crystal & space group & case & method & remark & result \\
\hline
ordered Hf$_{0.5}$Zr$_{0.5}$O$_2$ & Pc & N-Sr pair (NO–SrHf), polar orthorhombic phase, Hf and Zr in alternate (001) planes, charge +1, on the O site with 2 Hf at 2.04 to 2.13 Å and 1 Zr at 2.17 Å, atom: O with 1 N at 1.46 Å, 1 Hf at 2.10 Å, 1 Zr at 2.31 Å and 1 Sr at 2.49 Å, 1.5 Å from the defect & r2SCAN ΔSCF & such values missed their lab check & core-level O 1s binding-energy shift (relative to the same site in the perfect crystal) 2.41 eV; core-level O 1s binding-energy shift (relative to the mean over O's sites in the perfect crystal) 2.19 eV; initial-state part of the O 1s shift (relative to the same site in the perfect crystal) 2.26 eV; final-state (screening) part of the O 1s shift (relative to the same site in the perfect crystal) 0.15 eV \\
clean m-ZrO$_2$(-111) & - & O atom (bonded to C) of intact adsorbed CO, areal coverage of 0.75 per square nanometer & r2SCAN ΔSCF on r2SCAN+rVV10 geometries & not checked against measurements; less sure, as electrons probably drifted into a level that the hole pulls down & core-level O 1s binding-energy shift (relative to O bonded to C in gaseous CO) -2.03 eV; final-state (screening) part of the O 1s shift (relative to O bonded to C in gaseous CO) -2.80 eV \\
In-Ga-O in the amorphous phase (In:Ga at. ratio 2:1) & - & O atom (neighbours In at 2.06 Å (which has 5 O), In at 2.15 Å (6 O), In at 2.20 Å (6 O), In at 2.36 Å (6 O)), pristine structure from quench run 3 & HSE06 ΔSCF on r2SCAN geometries & not checked against measurements; a learned potential made the glass & core-level O 1s binding-energy shift (relative to its element's mean in the defect-free film) 0.31 eV \\
Ga-Zn-O in the amorphous phase (Ga:Zn at. ratio 5:1) & - & O atom (neighbours Ga at 1.82 Å (which has 4 O), Ga at 1.89 Å (5 O), Zn at 2.02 Å (4 O); 2.53 Å from the defect) at an O vacancy holding one H (charge +1; as H on metal; the missing O was bonded to 2 Ga and 1 Zn; nearest metals Ga at 1.8 Å, Ga at 2.2 Å, Zn at 2.4 Å, Ga at 2.9 Å and Ga at 3.1 Å) & r2SCAN ΔSCF & not checked against measurements; a learned potential made the glass; without the cell's charged background, about 0.2 eV higher per unit of positive charge & core-level O 1s binding-energy shift (relative to its element's mean in the defect-free film) -0.12 eV \\
In-Zn-O in the amorphous phase (In:Zn at. ratio 1:1) & - & O atom (neighbours Zn at 1.92 Å (which has 4 O), Zn at 1.98 Å (4 O), In at 2.12 Å (5 O), In at 2.53 Å (5 O); 2.38 Å from the defect) at an O vacancy with one H 4.1 Å away (charge -1; as H on metal; the missing O was bonded to 2 In and 2 Zn; the metals nearest to the vacant site are Zn at 1.6 Å, In at 1.8 Å, In at 2.5 Å, In at 3.1 Å and Zn at 3.3 Å) & LAK ΔSCF on r2SCAN geometries & not checked against measurements; a learned potential made the glass; metals trap two of the electrons, and in HSE06 such forms are almost never as stable as charge +1; without the cell's charged background, about 0.2 eV higher per unit of positive charge & core-level O 1s binding-energy shift (relative to its element's mean in the defect-free film) -0.54 eV \\
amorphous InGaZnO_x (In/Ga/Zn molar ratio 5/1/3) & - & O atom (neighbours Zn at 2.01 Å (which has 4 O), In at 2.09 Å (5 O), Zn at 2.15 Å (5 O), In at 2.15 Å (5 O); 2.88 Å from the defect) at interstitial H (charge -1; as H on metal; nearest metals In at 1.8 Å, In at 1.9 Å, Zn at 2.8 Å, Ga at 2.9 Å and Zn at 3.2 Å) & r2SCAN ΔSCF & not checked against measurements; a learned potential made the glass; usually not the lowest form at this charge; without the cell's charged background, about 0.2 eV higher per unit of positive charge & core-level O 1s binding-energy shift (relative to its element's mean in the defect-free film) -0.37 eV \\
TiN(001)/m-HfO$_2$(010)/TiN(001) (+7.5 O/nm²) & - & O atom (bonded to 3 Hf at 2.06 to 2.17 Å; 2.7 Å from the defect's centre; 4.7 Å into the monoclinic HfO2(010) from the electrode's outer plane) at Ti on Hf's site (2.9 Å into the monoclinic HfO2(010) from the electrode's outer plane) in a stack & r2SCAN ΔSCF & atoms' shifts narrowly missed their lab check; one small model of the interface; the shift's zero is unsure by a few tenths of an eV & core-level O 1s binding-energy shift (relative to the mean line 3 to 5.5 Å from the metal in the monoclinic HfO2(010) without the defect) -0.38 eV \\
all-amorphous Al$_2$O$_3$-on-SiO$_2$ stack & - & O atom (bonded to 2 Si at 1.57 to 1.78 Å with an angle of 152°; 2.3 Å from the defect's centre; 5.6 Å into the amorphous SiO2 from the interface) at interstitial H (charge -1; 4.5 Å into the amorphous SiO2 from the interface) in a stack & HSE06 ΔSCF & atoms' shifts narrowly missed their lab check; one small model of the interface & core-level O 1s binding-energy shift (relative to the same atom without the defect) -2.70 eV \\
amorphous In-Ga oxide (In:Ga = 1:2) & - & O atom (of a hydroxyl; neighbours Ga at 1.87 Å (which has 4 O), Ga at 1.88 Å (4 O); H at 1.089 Å; 1.09 Å from the defect) at interstitial H (charge -1; as a hydroxyl; nearest metals Ga at 2.4 Å, Ga at 2.4 Å, Ga at 2.5 Å, Ga at 2.7 Å and In at 2.9 Å) & LAK ΔSCF on r2SCAN geometries & a learned potential made the glass; metals trap two of the electrons, and in HSE06 such forms are almost never as stable as charge +1; includes a lasting rearrangement of the glass; without the cell's charged background, about 0.2 eV higher per unit of positive charge & core-level O 1s binding-energy shift (relative to its element's mean in the defect-free film) 1.62 eV \\
orthorhombic Hf0.5Zr0.5O2(100) on amorphous SiO2 & - & O atom (bonded to 1 Si at 1.59 Å and 1 Hf at 2.03 Å with an angle of 100°; 4.5 Å from the defect's centre; 0.8 Å into the amorphous SiO2 from the interface) at an O vacancy (charge 0; 0.4 Å into the orthorhombic Hf0.5Zr0.5O2 from the interface) in a stack & HSE06 ΔSCF & atoms' shifts narrowly missed their lab check; one small model of the interface; the alloy is an ordered stand-in & core-level O 1s binding-energy shift (relative to the same atom without the defect) -0.03 eV \\
amorphous Ga2O3 & - & O atom (neighbours Ga at 1.85 Å (which has 4 O), Ga at 1.87 Å (4 O), Ga at 1.93 Å (4 O)), defect-free, quenched sample 6 & HSE06 ΔSCF on r2SCAN geometries & not checked against measurements; a learned potential made the glass & core-level O 1s binding-energy shift (relative to its element's mean in the defect-free film) 0.43 eV \\
SiO$_2$ layer on the 4H-SiC(1-100) surface & - & O atom (bonded to 1 C at 1.13 Å; bonded to the added C; 2.1 Å into the amorphous SiO2 from the interface) at interstitial C (charge 0; 1.0 Å into the amorphous SiO2 from the interface) in a stack & HSE06 ΔSCF & atoms' shifts narrowly missed their lab check; one small model of the interface; includes a wider rearrangement of the stack; atoms move off their sites & core-level O 1s binding-energy shift (relative to the same atom without the defect) 2.76 eV \\